optB88-vdW run on Ti2W (I4/mmm), (110) surface, 13.5 Å film finished: work function = 4.71 eV